Simulation summary

With ωB97M-V//ωB97X-D3(BJ), we obtain for the electron-induced heterolytic cleavage SnCl3 → SnCl2⁺ + Cl⁻ in the gas phase (remark: not checked against measurements) a thermochemical threshold energy at 0 K of 8.20 eV. Calculations on the gas-phase dissociative ionization e⁻ + InMe2(CF3) → InMe2 + CF3⁺ + 2 e⁻ with PBE0-D3(BJ)//ωB97X-D3(BJ) (remark: not checked against measurements) yield a thermochemical threshold energy at 0 K of 11.71 eV. With ωB97M-V//ωB97X-D3(BJ), we obtain for the gas-phase dissociative ionization e⁻ + Co(tmeda) → Co + tmeda⁺ + 2 e⁻ (tmeda: tetramethylethylenediamine) (remark: not checked against measurements; far from the other functionals; a ground state's spin is unsure) a thermochemical threshold energy at 0 K of 8.27 eV. Calculations on the gas-phase dissociative ionization e⁻ + BH2Et → BHEt + H⁺ + 2 e⁻ with r2SCAN-D4//ωB97X-D3(BJ) (remark: not checked against measurements) yield a thermochemical threshold energy at 0 K of 17.82 eV. Calculations on the gas-phase electron–TaO(OH)2 collision process yielding the Ta(OH)2⁺ fragment ion, a neutral O atom and 2 free electrons with PBE0-D3(BJ)//ωB97X-D3(BJ) (remark: not checked against measurements; a ground state's spin is unsure) yield a thermochemical threshold energy at 0 K of 14.66 eV. With CCSD(T)//ωB97X-D3(BJ), we obtain for the gas-phase dissociative ionization e⁻ + Mg(NMe2)(OH) → Mg(NMe2) + OH⁺ + 2 e⁻ (remark: not checked against measurements) a thermochemical threshold energy at 0 K of 17.67 eV. With CCSD(T)//ωB97X-D3(BJ), we obtain for the gas-phase dissociative electron attachment e⁻ + borazine → H5B3N3⁻ (SMILES [B]1NBNBN1) + H (remark: not checked against measurements) a thermochemical threshold energy at 0 K of 4.28 eV. With r2SCAN-D4//ωB97X-D3(BJ), we obtain for the gas-phase DEA channel GeCl2(NH3) + e⁻ → GeCl(NH3)⁻ (as loosely bound fragments) + Cl (remark: not checked against measurements) a thermochemical threshold energy at 0 K of 3.36 eV. Calculations on the gas-phase dissociative ionization e⁻ + SeCl(OEt) → Se(OEt)⁺ + Cl + 2 e⁻ with B2GP-PLYP-D3(BJ)//ωB97X-D3(BJ) (remark: not checked against measurements) yield a thermochemical threshold energy at 0 K of 11.05 eV. With B2GP-PLYP-D3(BJ)//ωB97X-D3(BJ), we obtain for the gas-phase dissociative ionization e⁻ + ZrCp(NH2)2 → ZrCp(NH2)⁺ + NH2 + 2 e⁻ (remark: not checked against measurements) a thermochemical threshold energy at 0 K of 10.09 eV. Calculations on the dissociative (e,2e) reaction of gas-phase BaO leading to O⁺ and atomic Ba with ωB97M-V//ωB97X-D3(BJ) (remark: not checked against measurements) yield a thermochemical threshold energy at 0 K of 19.33 eV. With r2SCAN-D4//ωB97X-D3(BJ), we obtain for the gas-phase electron–RuH(CO)2 collision process yielding the Ru(CO)2⁺ fragment ion, a neutral H atom and 2 free electrons (remark: not checked against measurements) a thermochemical threshold energy at 0 K of 10.26 eV. With PBE0-D3(BJ)//ωB97X-D3(BJ), we obtain for the gas-phase electron–WHF2 collision process yielding the WF2⁺ fragment ion, a neutral H atom and 2 free electrons (remark: not checked against measurements; a ground state's spin is unsure) a thermochemical threshold energy at 0 K of 11.08 eV. Calculations on the gas-phase dissociative electron attachment e⁻ + AlMe2(OiPr) → AlMe(OiPr) + CH3⁻ with r2SCAN-D4//ωB97X-D3(BJ) (remark: not checked against measurements) yield a thermochemical threshold energy at 0 K of 3.37 eV. Calculations on the gas-phase dissociative ionization e⁻ + SiF3(OSiMe3) → SiF2(OSiMe3) + F⁺ + 2 e⁻ with ωB97M-V//ωB97X-D3(BJ) (remark: not checked against measurements) yield a thermochemical threshold energy at 0 K of 24.52 eV. With B2GP-PLYP-D3(BJ)//ωB97X-D3(BJ), we obtain for the gas-phase dissociative ionization e⁻ + MeSH → CH2SH⁺ + H + 2 e⁻ (parent molecule: methanethiol) (remark: not checked against measurements) a thermochemical threshold energy at 0 K of 11.46 eV. With B2GP-PLYP-D3(BJ)//ωB97X-D3(BJ), we obtain for electron-impact dissociative attachment of RhF(OH) gas forming Rh(OH) and F⁻ (remark: not checked against measurements) a thermochemical threshold energy at 0 K of 0.99 eV. Calculations on the gas-phase dissociative electron attachment e⁻ + Ru(allyl)Br(CO)3 → Ru(allyl)(CO)3 + Br⁻ with r2SCAN-D4//ωB97X-D3(BJ) (remark: not checked against measurements) yield a thermochemical threshold energy at 0 K of -0.38 eV. Calculations on the gas-phase dissociative ionization e⁻ + SiF4(NHMe2) → SiF4 + HNMe2⁺ + 2 e⁻ with ωB97M-V//ωB97X-D3(BJ) (remark: not checked against measurements) yield a thermochemical threshold energy at 0 K of 8.74 eV. Calculations on electron-impact dissociative attachment of NbF2Cl3 gas forming NbFCl3 and F⁻ with B2GP-PLYP-D3(BJ)//ωB97X-D3(BJ) (remark: not checked against measurements) yield a thermochemical threshold energy at 0 K of 1.44 eV. Calculations on the gas-phase dissociative electron attachment e⁻ + AlMeBr → AlBr⁻ + CH3 with PBE0-D3(BJ)//ωB97X-D3(BJ) (remark: not checked against measurements) yield a thermochemical threshold energy at 0 K of 1.18 eV. With PBE0-D3(BJ)//ωB97X-D3(BJ), we obtain for the gas-phase dissociative electron attachment e⁻ + CuCp(py) → CuCp⁻ + pyridine (py: pyridine) (remark: not checked against measurements; a structure keeps a stray imaginary mode) a thermochemical threshold energy at 0 K of 0.77 eV. With ωB97M-V//ωB97X-D3(BJ), we obtain for the gas-phase reaction e + InCl(PH3) → In(PH3) + Cl⁺ + 2e (remark: not checked against measurements) a thermochemical threshold energy at 0 K of 17.53 eV. With r2SCAN-D4//ωB97X-D3(BJ), we obtain for dissociative ionization of gaseous MnO(OH)2 to MnO(OH)⁺ + OH + 2e⁻ by electron impact (remark: not checked against measurements) a thermochemical threshold energy at 0 K of 12.71 eV. With CCSD(T)//ωB97X-D3(BJ), we obtain for the gas-phase dissociative ionization e⁻ + V(O)H3 → VH3 + O⁺ + 2 e⁻ (remark: not checked against measurements; some of this molecule's thresholds have a large triples correction) a thermochemical threshold energy at 0 K of 20.14 eV. Calculations on electron-impact dissociative attachment of SrH2 gas forming SrH and H⁻ with ωB97M-V//ωB97X-D3(BJ) (remark: not checked against measurements) yield a thermochemical threshold energy at 0 K of 1.76 eV. With ωB97M-V//ωB97X-D3(BJ), we obtain for the gas-phase dissociative electron attachment e⁻ + AlMe2(iBu) → AlMe2⁻ + iBu (remark: not checked against measurements) a thermochemical threshold energy at 0 K of 2.54 eV. Calculations on the gas-phase dissociative electron attachment e⁻ + SeMeCl → SeMe + Cl⁻ with CCSD(T)//ωB97X-D3(BJ) (remark: not checked against measurements) yield a thermochemical threshold energy at 0 K of -0.94 eV. With ωB97M-V//ωB97X-D3(BJ), we obtain for the gas-phase ion-pair process e⁻ + SiH2(SH) → SiH2⁺ + SH⁻ + e⁻ (remark: not checked against measurements) a thermochemical threshold energy at 0 K of 9.53 eV. With B2GP-PLYP-D3(BJ)//ωB97X-D3(BJ), we obtain for the gas-phase dissociative electron attachment e⁻ + BMe2Cl → BMeCl + CH3⁻ (remark: not checked against measurements) a thermochemical threshold energy at 0 K of 4.44 eV. With r2SCAN-D4//ωB97X-D3(BJ), we obtain for the gas-phase dissociative ionization e⁻ + InCl3(AsH3) → InCl2(AsH3)⁺ + Cl + 2 e⁻ (remark: not checked against measurements) a thermochemical threshold energy at 0 K of 10.94 eV. With CCSD(T)//ωB97X-D3(BJ), we obtain for the gas-phase dissociative ionization e⁻ + IrOI → IrO⁺ + I + 2 e⁻ (remark: not checked against measurements; some of this molecule's thresholds have a large triples correction; a ground state's spin is unsure) a thermochemical threshold energy at 0 K of 12.25 eV.